Calculations on a neutral Mg vacancy (site 2 of 3) in Mg$_{5}$MnS$_{6}$ (C2/m, #12) (36 atoms/cell) with HSEsol yield a calculated max. energy gap near E$_{F}$ of 1.872 eV, a calculated HOMO-LUMO energy gap ΔE$_{HL}$ of 0.754 eV, a net μ$_{spin}$ per cell of 13 Bohr magnetons and a maximum local spin moment of 4.560 Bohr magnetons.
Calculations on Cd substituting for In in In2GaP2Sb (I-4m2) (1 in 10) with HSE06 yield a calculated max. energy gap near E$_{F}$ of 0.316 eV and a calculated HOMO-LUMO energy gap ΔE$_{HL}$ of 0.000 eV.
With HSE06, we obtain for KInCl3 (R-3) a calculated max. energy gap near E$_{F}$ of 3.317 eV and a calculated HOMO-LUMO energy gap ΔE$_{HL}$ of 3.317 eV.
Calculations on ordered Mg$_{0.125}$Cd$_{0.5}$Zn$_{0.375}$S (Pm, #6) with HSE06 yield a calculated max. energy gap near E$_{F}$ of 2.481 eV and a calculated HOMO-LUMO energy gap ΔE$_{HL}$ of 2.481 eV.